Relaxed structures from a DFT study of Mg on Hf's site next to W on Hf's site in HfO2 (P21/c)

They can include metastable forms, forms that only their symmetry keeps from distorting, and reference structures, such as a clean host or a free molecule. Many lattices were held, and may come from another functional. Learned potentials proposed many of the starting structures, and made any amorphous part.

A supercell with the defect (46 Hf, 1 Mg, 96 O and 1 W atoms, charge -1, net moment 1 μB), relaxed in HSE06:
144
Lattice="-4.2489 10.3633 -5.2169 4.2489 10.3633 5.2169 11.0918 -5.1816 -5.2374" pbc="T T T"
Mg 7.786 5.335 -8.913
O 6.228 6.516 -7.904
O 6.624 3.798 -7.713
O 6.67 9.036 -7.725
O 8.497 0.897 -7.059
O 3.377 6.062 -7.043
O 8.485 11.243 -7.045
O 8.685 6.078 -6.929
Hf 5.129 4.98 -6.791
Hf 5.089 10.134 -6.766
Hf 7.282 2.368 -6.352
Hf 2.194 7.545 -6.303
Hf 7.316 7.544 -6.331
O 9.075 3.493 -6.071
O 9.002 -1.688 -6.02
O 3.919 3.474 -6.029
O 3.904 8.65 -6.018
O -1.212 8.662 -5.996
O 9.017 8.661 -6.033
O 10.759 -3.85 -5.439
O 5.754 1.262 -5.359
O 10.85 1.272 -5.355
O 10.823 6.417 -5.367
O 10.856 11.608 -5.352
O 0.63 6.427 -5.336
O 5.745 6.435 -5.334
O 0.629 11.612 -5.337
O 5.744 11.615 -5.346
O 6.241 3.929 -5.118
O 1.104 9.098 -5.086
O 6.229 9.096 -5.13
O 8.065 1.733 -4.455
O 2.94 6.891 -4.421
O 8.034 6.911 -4.424
O -2.202 12.089 -4.427
O 2.937 12.073 -4.433
O 8.063 12.085 -4.435
Hf 4.659 2.815 -4.156
Hf 9.759 7.98 -4.157
Hf 9.802 13.212 -4.158
Hf 9.821 -2.436 -4.142
Hf 9.775 2.806 -4.14
Hf -0.476 7.993 -4.125
Hf 4.658 7.985 -4.148
Hf -0.534 13.13 -4.149
Hf 4.651 13.171 -4.148
Hf 6.903 0.215 -3.705
Hf 11.984 0.218 -3.71
Hf 1.757 5.39 -3.691
Hf 6.87 5.4 -3.702
Hf 11.979 5.402 -3.716
Hf 1.754 10.582 -3.691
Hf 6.887 10.587 -3.717
Hf 11.985 10.575 -3.717
Hf 6.877 15.766 -3.699
O 8.604 -0.885 -3.419
O 3.476 4.304 -3.411
O 8.588 4.306 -3.43
O 3.465 9.478 -3.412
O 8.591 9.485 -3.42
O 3.466 14.666 -3.415
O 8.582 14.679 -3.428
O -1.592 9.469 -3.301
O 5.319 1.334 -2.741
O 10.422 1.338 -2.741
O 0.208 6.536 -2.725
O 5.308 6.517 -2.725
O 10.41 6.513 -2.747
O 0.166 11.651 -2.705
O 5.316 11.697 -2.745
O 10.425 11.678 -2.746
O 5.304 16.88 -2.73
O 5.787 -1.336 -2.495
O 0.659 3.846 -2.494
O 5.786 3.848 -2.507
O 10.898 3.842 -2.527
O 5.785 9.027 -2.514
O 10.9 9.024 -2.507
O 0.659 14.188 -2.493
O 5.778 14.213 -2.504
O 0.651 9.067 -2.449
O 2.515 0.874 -1.835
O 7.628 0.879 -1.83
O 2.503 6.054 -1.808
O 7.619 6.051 -1.817
O 12.712 6.058 -1.839
O 7.621 11.235 -1.828
O 2.52 11.253 -1.83
O 2.493 16.421 -1.813
W -0.953 10.114 -1.563
Hf 4.218 -0.219 -1.532
Hf -0.896 4.953 -1.516
Hf 4.217 4.953 -1.522
Hf 9.336 4.967 -1.543
Hf 4.227 10.15 -1.543
Hf 9.335 10.141 -1.543
Hf -0.89 15.327 -1.528
Hf 4.199 15.326 -1.531
Hf 6.434 2.376 -1.09
Hf 11.567 2.375 -1.089
Hf 1.332 7.558 -1.083
Hf 6.437 7.551 -1.089
Hf 11.569 7.56 -1.09
Hf 1.305 12.714 -1.09
Hf 6.456 12.747 -1.098
Hf 1.304 17.952 -1.073
Hf 1.317 2.335 -1.047
O 3.036 3.465 -0.807
O 8.156 3.464 -0.814
O 13.245 3.489 -0.816
O 8.152 8.643 -0.81
O 3.043 8.655 -0.804
O 3.029 13.824 -0.801
O 4.868 6.438 -0.116
O 9.99 6.438 -0.129
O 4.884 11.622 -0.137
O 0.237 3.945 0.121
O 5.348 3.919 0.102
O 10.459 3.928 0.099
O 0.198 9.139 0.066
O 5.354 9.107 0.097
O 10.456 9.112 0.108
O 0.238 14.274 0.119
O 5.349 14.281 0.11
O 0.219 19.461 0.069
O 2.054 6.923 0.8
O 7.181 6.888 0.789
O 12.3 6.903 0.792
O 2.057 12.078 0.79
O 7.202 12.075 0.775
O 2.067 17.266 0.798
Hf 3.784 8.002 1.083
Hf 8.898 7.985 1.074
Hf 3.786 13.168 1.078
Hf 5.992 5.388 1.524
Hf 6.012 10.584 1.511
O 2.614 4.331 1.802
O 2.598 9.492 1.803
O 7.723 9.477 1.807
O 2.607 14.666 1.811
O 4.434 6.521 2.491
O 4.453 11.685 2.459
O 4.922 9.035 2.697
Hf 3.365 10.164 3.71
